First-principles data

- a-SiO₂ (4.1 OH/nm²), butylphosphonic acid adsorbed, 1.45 nm² cell: transition-state theory on ωB97M-V//r2SCAN+rVV10 (remark: not checked against measurements; one patch of a glass that a learned potential made; the slab has a lower form) Arrhenius parameter E_a of molecular desorption at 250 °C 1.49 eV, 150 °C rate constant for desorption as the intact molecule, as log10(k/s⁻¹) 2.9, 250 °C rate constant for desorption as the intact molecule, as log10(k/s⁻¹) 6.3, 350 °C rate constant for desorption as the intact molecule, as log10(k/s⁻¹) 8.6, 450 °C rate constant for desorption as the intact molecule, as log10(k/s⁻¹) 10.2